- substitutional F at the O site in amorphous InGaZnO₄ quenched at 3 K/ps, mean across sites: HISS + transition-state theory with r²SCAN prefactors (remark: a learned potential made the glass; not checked against measurements; a lower hop is often missed; one hop doesn't show how mobile it is) decimal logarithm of the per-second rate for F hopping to another site over the lowest barrier, charge +1, at 100 °C -9.7, decimal logarithm of the per-second rate for F hopping to another site over the lowest barrier, charge +1, at 250 °C -3.1, decimal logarithm of the per-second rate for F hopping to another site over the lowest barrier, charge +1, at 400 °C 0.6